r²SCAN run on BaCu2O2 (I4_1/amd, No. 141) finished: √⟨u²⟩ per Cartesian component for Ba at 0 K = 0.040 Å, √⟨u²⟩ per Cartesian component for Cu at 0 K = 0.051 Å, √⟨u²⟩ per Cartesian component for O at 0 K = 0.064 Å
r2SCAN+rVV10 run on RuBr3 (P6_3/mcm, No. 193) finished: √⟨u²⟩ per Cartesian component for Ru at 0 K = 0.039 Å, √⟨u²⟩ per Cartesian component for Br at 0 K = 0.048 Å
r²SCAN run on SrNiC2 (Amm2) finished: √⟨u²⟩ per Cartesian component for Sr at 0 K = 0.039 Å, √⟨u²⟩ per Cartesian component for Ni at 0 K = 0.040 Å, √⟨u²⟩ per Cartesian component for C at 0 K = 0.057 Å
r2SCAN+U run on SrNiPuO6 (C2/c, No. 15) finished: √⟨u²⟩ per Cartesian component for Sr at 0 K = 0.042 Å, √⟨u²⟩ per Cartesian component for Ni at 0 K = 0.039 Å, √⟨u²⟩ per Cartesian component for Pu at 0 K = 0.027 Å, √⟨u²⟩ per Cartesian component for O at 0 K = 0.060 Å
r²SCAN run on Zr2Pt2GaSb (I-42d, No. 122) finished: √⟨u²⟩ per Cartesian component for Zr at 0 K = 0.034 Å, √⟨u²⟩ per Cartesian component for Pt at 0 K = 0.029 Å, √⟨u²⟩ per Cartesian component for Ga at 0 K = 0.040 Å, √⟨u²⟩ per Cartesian component for Sb at 0 K = 0.032 Å
r²SCAN run on AlB2-type BaGa2 (P6/mmm) finished: √⟨u²⟩ per Cartesian component for Ba at 0 K = 0.043 Å, √⟨u²⟩ per Cartesian component for Ga at 0 K = 0.048 Å
r²SCAN run on TmBi2O4Br (P4/mmm, No. 123) finished: √⟨u²⟩ per Cartesian component for Tm at 0 K = 0.031 Å, √⟨u²⟩ per Cartesian component for Bi at 0 K = 0.030 Å, √⟨u²⟩ per Cartesian component for O at 0 K = 0.055 Å, √⟨u²⟩ per Cartesian component for Br at 0 K = 0.051 Å
r²SCAN run on ZrTe (P-6m2, No. 187) finished: √⟨u²⟩ per Cartesian component for Zr at 0 K = 0.036 Å, √⟨u²⟩ per Cartesian component for Te at 0 K = 0.033 Å
r²SCAN run on BaSr2RhO5 (Immm, No. 71) finished: √⟨u²⟩ per Cartesian component for Ba at 0 K = 0.039 Å, √⟨u²⟩ per Cartesian component for Sr at 0 K = 0.037 Å, √⟨u²⟩ per Cartesian component for Rh at 0 K = 0.030 Å, √⟨u²⟩ per Cartesian component for O at 0 K = 0.060 Å
r2SCAN+rVV10 run on hydrohalite (NaCl·2H2O) finished: √⟨u²⟩ per Cartesian component for Na at 0 K = 0.073 Å, √⟨u²⟩ per Cartesian component for O at 0 K = 0.081 Å, √⟨u²⟩ per Cartesian component for H at 0 K = 0.156 Å, √⟨u²⟩ per Cartesian component for Cl at 0 K = 0.068 Å
r2SCAN+rVV10 run on K2PdSe2 (Immm) finished: √⟨u²⟩ per Cartesian component for K at 0 K = 0.064 Å, √⟨u²⟩ per Cartesian component for Pd at 0 K = 0.039 Å, √⟨u²⟩ per Cartesian component for Se at 0 K = 0.045 Å
r²SCAN run on Ba3V2O8 (R-3m, No. 166) finished: √⟨u²⟩ per Cartesian component for Ba at 0 K = 0.040 Å, √⟨u²⟩ per Cartesian component for V at 0 K = 0.039 Å, √⟨u²⟩ per Cartesian component for O at 0 K = 0.068 Å